Simulation summary

formula	symmetry	system	functional	remark	formation energy [eV per atom]
Nb4WSi	P4/mcc	-	LDA	-	-0.05
Al<sub>6</sub>VY	No. 65	Amm2 chemical order, 80% hetero-pairs	r²SCAN	doubtful: it includes the strain energy of another functional's geometry	-0.26